the reaction AlCl3* → AlCl2* + Cl* on Al-terminated RuAl(100) precovered with 2.5 Me-amd per nm² (1.61 nm² cell, Me-amd: N,N'-dimethylacetamidinate) was studied in optB88-vdW//rev-vdW-DF2 (remark: the same calculation in rev-vdW-DF2 missed its lab check on clean surfaces' barriers; the barrier may be too high, as the path starts above the reactants' lowest state; the saddle has no imaginary mode on a rigid slab; the clean surface's cell may differ in width; the clean surface's value is doubtful), where its E_TS(covered) − E_TS(clean), both relative to the gas phase equals 0.01 eV. the reaction MoO2(acac)2* → MoO(acac)2* + O* on Mo(110) precovered with 11.4 Si per nm² (1.75 nm² cell, acac: acetylacetonate) was studied in rev-vdW-DF2 (remark: this method missed its lab check on clean surfaces' barriers; the surface itself rearranges; only an estimate, as no saddle converged; it binds differently on the clean surface), where its E_TS(covered) − E_TS(clean), both relative to the gas phase equals 3.97 eV. the reaction Ru(PhEt)(chd)* + O* → Ru(chd)* + cyclo[C(CH2CH3)CH(O)CHCHCHCH]* on Ru(10-15) precovered with 5.9 O per nm² (1.69 nm² cell, PhEt: ethylbenzene, chd: 1,3-cyclohexadiene) was studied in RPBE//rev-vdW-DF2 (remark: the layer rearranges into a higher form than its reference, and a lower one may exist; the search may have missed a lower arrangement of the layer; the clean surface's value is doubtful; the barrier may be too low, as DFT didn't follow the whole path; the clean surface was searched harder than the layer; only an estimate, as no saddle converged; the clean surface's cell may differ in width), where its E_TS(covered) − E_TS(clean), both relative to the gas phase equals 2.31 eV. the dissociation of adsorbed NiCl2 into adsorbed NiCl and Cl on Ni/Si-terminated NiSi(111) with 7.8 preadsorbed Ni atoms per nm² (surface cell area 1.16 nm²) was studied in r²SCAN+rVV10//rev-vdW-DF2 (remark: the same calculation in rev-vdW-DF2 missed its lab check on clean surfaces' barriers; the barrier may be too high, as the path starts above the reactants' lowest state; the saddle has no imaginary mode on a rigid slab; the clean surface's value is doubtful), where its E_TS(covered) − E_TS(clean), both relative to the gas phase equals -0.36 eV. Within r²SCAN+rVV10//rev-vdW-DF2, the reaction SiH2I2* → SiH2I* + I* on Ni-terminated δ-Ni2Si(100) (axes b < a < c) precovered with 22.9 Ni per nm² (1.05 nm² cell) (remark: the same calculation in rev-vdW-DF2 missed its lab check on clean surfaces' barriers; may include the slab's own magnetism; the saddle is mainly another motion than the bond's breaking; it binds differently on the clean surface; further bonds break past the saddle) is found to have an E_TS(covered) − E_TS(clean), both relative to the gas phase of 0.98 eV. Within optB88-vdW//rev-vdW-DF2, the reaction Rh(C2H4)2(Cp)* → Rh(cyclo[CCHCHCHCH])(C2H4)2* + H* on Rh(211) precovered with 7.9 O per nm² (surface cell area 1.78 nm²) (remark: the same calculation in rev-vdW-DF2 missed its lab check on clean surfaces' barriers; the barrier may be too high, as the path starts above the reactants' lowest state; the clean surface was searched harder than the layer; the clean surface's value is doubtful) is found to have an E_TS(covered) − E_TS(clean), both relative to the gas phase of 2.42 eV. the reaction AlH(CH3)2* → Al(CH3)2* + H* on Al/Rh-terminated RhAl(110) precovered with 15.8 Al per nm² (1.01 nm² cell) was studied in optB88-vdW//rev-vdW-DF2 (remark: the same calculation in rev-vdW-DF2 missed its lab check on clean surfaces' barriers; the surface itself rearranges; the clean surface was searched harder than the layer; the clean surface's value is doubtful), where its E_TS(covered) − E_TS(clean), both relative to the gas phase equals 1.07 eV. the reaction Ti(CH3)Cl3* → Ti(CH2)Cl3* + H* on Al-terminated γ-TiAl(110) precovered with 8.8 Cl per nm² (surface cell area 1.37 nm²) was studied in rev-vdW-DF2 (remark: this method missed its lab check on clean surfaces' barriers; the layer has a lower arrangement that the search missed; the surface itself rearranges; counts from the reactant's rearranged layer; the search may have missed a lower arrangement of the layer; may include a further rebuilding of the surface; the layer is metastable; it binds differently on the clean surface), where its E_TS(covered) − E_TS(clean), both relative to the gas phase equals 1.82 eV.